Calculated properties

Q: What does r²SCAN+rVV10 give for a surface O atom (bonded to H and Al, and to Hf of the adsorbate; level with the adsorbate-free surface's top heavy atom; one of 2 alike) beside intact adsorbed HfCl4 on hydroxyl-covered α-Al2O3(0001) bearing 5.1 bridging and 5.1 terminal OH per nm² (coverage = 0.73/nm2) (remark: a bond of the surface opens)?
A: The d(O–H) is 0.97 angstrom, the d(O–Al) is 1.78 angstrom and the O(surface)-Hf(adsorbate) bond distance is 2.29 angstrom.

Q: What does optB86b-vdW on r²SCAN geometries give for ruthenium diffusion via vacancies in Ag in Fm-3m (substituting for Ag, as a complex with a vacant Ag site) (remark: not checked against measurements)?
A: The migration barrier in all three dimensions is 1.31 eV, the highest transition-state energy among the impurity hops, referenced to the ground-state impurity–vacancy complex is 1.31 eV and the binding energy of the solute–vacancy pair (positive values mean binding) is 0.04 eV.

Task: estimate the HSE06 on r²SCAN geometries result for an O atom (bonded to 4 In at 2.07 to 2.28 Å) in a-InGaO (In:Ga = 2:1) (sample 8, generated by quenching, no defect introduced) (remark: such values missed their lab check; a learned potential made the glass).
Answer: C_Q(¹⁷O) 1.62 MHz

Task: estimate the HSE06 hybrid DFT result for a vacancy of Ti in anatase TiO2 in I41/amd (net spin 0 μB at charge -2 and 1 μB at charge -3, in a metastable form at charge -2) (remark: one charge is never the lowest (negative U)).
Answer: generalized coordinate change ΔQ, charge states -2/-3 5.26 amu^½ Å and largest shift in atomic position between the relaxed -2 and -3 charge states 1.08 angstrom

Task: estimate the CCSD(T)//ωB97X-D3(BJ) result for electron-impact ionization of the gaseous tetrahydrofuran adduct of CuCl with loss of neutral THF, giving CuCl⁺ and 2 electrons (thf: tetrahydrofuran) (remark: not checked against measurements).
Answer: thermochemical reaction threshold ΔE(0 K) 11.82 eV

Q: What does r²SCAN+rVV10 give for the band of the in-plane vibration of H bonded to three Ru (mixed with the bend of CH bonded to two C and Ru; the lower in wavenumber of 2 such; 2 modes per cell) at the reacting site before the step C5H5* + H* → CpH (earlier: CpH dissociates at a bond to H) on Ru(0001) with no preadsorbed species (simulation cell of 1.0 nm²) (remark: such values missed their lab check in r2SCAN+rVV10)?
A: The harmonic vibrational frequency of the band's lowest mode is 882 cm⁻¹ and the max. harmonic freq. in the band is 888 cm⁻¹.

Q: What does r2SCAN meta-GGA give for Si in P6_3/mmc (hexagonal-diamond structure, in tension along [0001], other stresses relaxed)?
A: The energy relative to the unstrained structure at 1% tensile strain is 1.4 meV/atom, the energy relative to the unstrained structure at 2.5% tensile strain is 8.3 meV/atom, the energy relative to the unstrained structure at 5% tensile strain is 31.8 meV/atom, the energy relative to the unstrained structure at 7.5% tensile strain is 68.5 meV/atom, the energy relative to the unstrained structure at 10% tensile strain is 116.3 meV/atom and the energy relative to the unstrained structure at 12.5% tensile strain is 172.8 meV/atom.

Q: What does r2SCAN meta-GGA give for hafnium incorporated on the zirconium sublattice (Hf(Zr)) in ZrB2 in P6/mmm?
A: The QTAIM atomic charge q(Hf) is 1.70 e, the μ(Hf) is 0 Bohr magnetons, the relaxation volume is -1.2 Å3, the shortest hafnium-boron distance is 2.54 angstrom and the shortest hafnium-zirconium distance is 3.17 angstrom.